Computed values

* WIr<sub>3</sub> (No. 59), (001) face, 9.6-Å-thick slab: r2SCAN+SOC work function 5.30 eV